Computed values

With r2SCAN+rVV10 shifted to the HSE06 gap, we obtain for K2MgPu2Se6 (C2/m) a n at 589 nm along the indicatrix axis 4° from the crystallographic c axis of 2.31, a refractive index at 589 nm for light polarized along b of 2.71 and a refractive index n for 589 nm light polarised nearly normal to the b–c plane of 2.78.
With r2SCAN+rVV10 shifted to the HSE06 gap, we obtain for ZnSbO2Cl (P2_1/m) a n(589 nm) at 30° from the a axis of 2.09, a refractive index at 589 nm for light polarized along b of 2.18 and a n at 589 nm along the indicatrix axis 24° from the crystallographic c axis of 2.22.
With r2SCAN+rVV10 shifted to the HSE06 gap, we obtain for RbLi2Br3 (Immm) a refractive index n_a at 589 nm of 1.73, a refractive index at 589 nm for light polarized along b of 1.75 and a real part of the refractive index for E ∥ c at 589 nm of 1.73.
Calculations on LiPaI4 (C2/m) with r2SCAN+rVV10 shifted to the HSE06 gap yield a n at 589 nm along the indicatrix axis 50° from the crystallographic c axis of 2.25, a n(589 nm) at 20° from the a axis of 2.31 and a refractive index at 589 nm for light polarized along b of 2.37.
With r2SCAN+rVV10 shifted to the HSE06 gap, we obtain for C17H11LaO11 (P-1) a refractive index for 589 nm light polarised at an angle of 46° to the b-axis of 1.58, a n at 589 nm along the indicatrix axis 33° from the crystallographic c axis of 1.96 and a n(589 nm) at 33° from the a axis of 1.98.
Calculations on C10H8O2 (P-1) with r2SCAN+rVV10 shifted to the HSE06 gap yield a refractive index for 589 nm light polarised at an angle of 45° to the b-axis of 1.73, a n(589 nm) at 43° from the a axis of 1.75 and a n at 589 nm along the indicatrix axis 46° from the crystallographic c axis of 1.82.
With r2SCAN+rVV10 shifted to the HSE06 gap, we obtain for C13H8BrClFNO (P-1) a n(589 nm) at 37° from the a axis of 1.57, a refractive index for 589 nm light polarised at an angle of 33° to the b-axis of 2.04 and a n at 589 nm along the indicatrix axis 47° from the crystallographic c axis of 2.52.
With r2SCAN shifted to the HSE06 gap, we obtain for GdCuOS (P4/nmm) a real part of the refractive index at 589 nm with the electric field perpendicular to c of 2.71 and a real part of the refractive index for E ∥ c at 589 nm of 2.58.